Calculated properties

1. Mo(C2H5)F adsorbed on Mo(110): rev-vdW-DF2 (remark: this method missed its lab check) formation energy (against Mo(s), CH4(g), HF(g) and H2(g)) 0.08 eV